DFT results

| compound | symmetry | functional | result |
|---|---|---|---|
| MgZr3N4 | I4/mmm | DFT-PBEsol | single-crystal elastic constant C33 484.8 GPa; single-crystal elastic constant C44 153.7 GPa; νH 0.212; isotropic aggregate VP 8.599 km s⁻¹; transverse acoustic velocity vT in polycrystalline form 5.198 km s⁻¹; Debye temperature (elastic) 758.7 K |
| La4Pd3O8 | I4/mmm | DFT-PBEsol | single-crystal elastic constant C33 195.9 GPa; single-crystal elastic constant C44 8.98 GPa; νH 0.380 |
| Ga2AlAsSb2 | P3m1 | DFT-PBEsol | single-crystal elastic constant C33 114.5 GPa; single-crystal elastic constant C44 28.40 GPa; νH 0.262; Vickers hardness (empirical model) 4.790 GPa; isotropic aggregate VP 4.434 km s⁻¹; transverse acoustic velocity vT in polycrystalline form 2.518 km s⁻¹ |
| Ba2Sr2Bi2O | I4/mmm | HSE12+SOC | single-crystal elastic constant C33 57.66 GPa; single-crystal elastic constant C44 22.16 GPa; maximum zone-centre vibrational frequency of the computational cell 224.4 cm^-1; νH 0.247; isotropic aggregate VP 3.348 km s⁻¹; transverse acoustic velocity vT in polycrystalline form 1.941 km s⁻¹ |
| Zr4TiZn | P4/mmm | DFT-PBEsol | single-crystal elastic constant C33 132.8 GPa; single-crystal elastic constant C44 44.77 GPa; νH 0.354; isotropic aggregate VP 4.703 km s⁻¹; transverse acoustic velocity vT in polycrystalline form 2.237 km s⁻¹; Debye temperature (elastic) 276.5 K |
| Ti3Pt2Si | P4/mmm | DFT-PBEsol | single-crystal elastic constant C33 330.0 GPa; single-crystal elastic constant C44 105.0 GPa; νH 0.309; isotropic aggregate VP 5.369 km s⁻¹; transverse acoustic velocity vT in polycrystalline form 2.820 km s⁻¹; Debye temperature (elastic) 383.8 K |
| SrCuPF | P4/nmm | hybrid DFT (HSE06) | single-crystal elastic constant C33 88.54 GPa; single-crystal elastic constant C44 45.75 GPa; νH 0.276; isotropic aggregate VP 4.968 km s⁻¹; transverse acoustic velocity vT in polycrystalline form 2.764 km s⁻¹; Debye temperature (elastic) 354.3 K |
| TiWInC | P6_3mc | DFT-PBEsol | single-crystal elastic constant C33 300.4 GPa; single-crystal elastic constant C44 114.7 GPa; νH 0.236; isotropic aggregate VP 5.609 km s⁻¹; transverse acoustic velocity vT in polycrystalline form 3.295 km s⁻¹; Debye temperature (elastic) 447.8 K |
| Ba3Mg2Cu2As4 | P-3m1 | DFT-PBEsol | single-crystal elastic constant C33 91.38 GPa; single-crystal elastic constant C44 38.21 GPa; νH 0.226; isotropic aggregate VP 4.398 km s⁻¹; transverse acoustic velocity vT in polycrystalline form 2.616 km s⁻¹; Debye temperature (elastic) 294.4 K |
| Mg3ZnGe2O8 | P-3m1 | DFT-PBEsol | single-crystal elastic constant C33 325.0 GPa; single-crystal elastic constant C44 53.55 GPa; νH 0.329; isotropic aggregate VP 6.395 km s⁻¹; transverse acoustic velocity vT in polycrystalline form 3.225 km s⁻¹; Debye temperature (elastic) 483.8 K |
| CaTlO6I | P312 | DFT-PBEsol | single-crystal elastic constant C33 93.59 GPa; single-crystal elastic constant C44 33.31 GPa; νH 0.315; isotropic aggregate VP 4.734 km s⁻¹; transverse acoustic velocity vT in polycrystalline form 2.460 km s⁻¹; Debye temperature (elastic) 339.3 K |
| Zr3SeTe5 | P3m1 | rVV10 | single-crystal elastic constant C33 43.24 GPa; single-crystal elastic constant C44 14.02 GPa; νH 0.240 |
| BaCdGa | P6_3/mmc | DFT-PBEsol | single-crystal elastic constant C33 27.62 GPa; single-crystal elastic constant C44 18.96 GPa; νH 0.268; isotropic aggregate VP 3.005 km s⁻¹; transverse acoustic velocity vT in polycrystalline form 1.691 km s⁻¹; Debye temperature (elastic) 182.2 K |
| ZrNi2P2 | P-3m1 | DFT-PBEsol | single-crystal elastic constant C33 279.4 GPa; single-crystal elastic constant C44 80.62 GPa; direction-averaged ωp 5.183 eV; ωp (basal plane) 4.969 eV; ħω_p,c 5.587 eV; ρ × λ (directional average) 8.682 10⁻¹⁶ Ω m² |
| BaZn2GeSi | I4mm | hybrid DFT (HSE06) | single-crystal elastic constant C33 97.07 GPa; single-crystal elastic constant C44 26.84 GPa; νH 0.263; isotropic aggregate VP 4.279 km s⁻¹; transverse acoustic velocity vT in polycrystalline form 2.428 km s⁻¹; Debye temperature (elastic) 290.3 K |
| Mg3Rh2PtIn3 | P-62m | DFT-PBEsol | single-crystal elastic constant C33 124.5 GPa; single-crystal elastic constant C44 47.52 GPa; νH 0.320; isotropic aggregate VP 4.358 km s⁻¹; transverse acoustic velocity vT in polycrystalline form 2.243 km s⁻¹; Debye temperature (elastic) 288.6 K |